{"compound": "BiSbTe3", "system": "2D form, +4% uniaxial strain along a shortest lattice vector", "method": "GGA-PBEsol", "electron affinity (EA) [eV]": 4.7}
{"compound": "HfSn2Se6", "system": "sheet, on the lattice of HfSn2S6", "method": "HSE", "electron affinity (EA) [eV]": 5.1}
{"compound": "ordered HfSe0.75Te1.25", "system": "2D form, +0.75% biaxial strain in its plane", "method": "r²SCAN", "electron affinity (EA) [eV]": 4.7}
{"compound": "ScGeBiTe4", "system": "2D form, +3% biaxial strain in its plane", "method": "HSEsol", "remark": "doubtful", "electron affinity (EA) [eV]": 5.3}
{"compound": "WMoS4", "system": "sheet", "method": "LDA", "electron affinity (EA) [eV]": 4.4}
{"compound": "SnS2 (tin sulfide)", "system": "2D form", "method": "rSCAN", "electron affinity (EA) [eV]": 5.2}
{"compound": "MgI2 (magnesium iodide)", "system": "2D form", "method": "GGA-PBEsol", "electron affinity (EA) [eV]": 2.8}
{"compound": "SnGeS3", "system": "sheet, +2% biaxial strain in its plane", "method": "GGA-PBEsol", "electron affinity (EA) [eV]": 3.9}